Calculations on Ti2PSe2 (space group R-3m) with DFT-LDA (remark: doubtful: it includes the strain energy of another functional's geometry) yield an E<sub>f</sub> of -1.23 eV per atom.
Calculations on NbPS<sub>2</sub>Sr (space group P4/mmm) with GGA-PBEsol yield a calculated band gap of 0.00 eV.
With r²SCAN, we obtain for Al<sub>2</sub>CoFeIr<sub>2</sub>Nb<sub>2</sub> (space group P-4m2) (remark: doubtful: it includes the strain energy of another functional's geometry) an E<sub>f</sub> of -0.62 eV per atom.
Calculations on S<sub>4</sub>Sn<sub>3</sub>Te<sub>4</sub>Ti (space group C2) (ε<sub>biax</sub> = -0.75% in the (100) plane) with OFR2 yield a density of electronic states g(E) within roughly 0.4 eV on either side of the Fermi level of 0.389 states/eV per atom.